DFT results

Task: estimate the r2SCAN+rVV10 result for tetragonal Al7 Re20 Zn3 (space group P4/mmm, tetragonal).
Answer: interfacial adhesion work with MgO(001) computed using r2SCAN+rVV10 2.70 J/m2 and r2SCAN+rVV10 wetting ratio with MgO(001) 0.55

Q: What does r2SCAN+rVV10 give for HgTh6Te5 (space group P4/mmm) (partner: MgO(001))?
A: The interfacial adhesion work with MgO(001) computed using r2SCAN+rVV10 is 0.92 J/m2 and the r2SCAN+rVV10 wetting ratio with MgO(001) is 0.37.

Task: estimate the r2SCAN+rVV10 result for orthorhombic C3 Nb1 Ti2 (space group Pnma, orthorhombic).
Answer: interfacial adhesion work with MgO(001) computed using r2SCAN+rVV10 2.27 J/m2

Q: What does r2SCAN+rVV10 give for hexagonal Co1 Ru7 (space group P-6m2, hexagonal)?
A: The interfacial adhesion work with MgO(001) computed using r2SCAN+rVV10 is 0.98 J/m2 and the r2SCAN+rVV10 wetting ratio with MgO(001) is 0.13.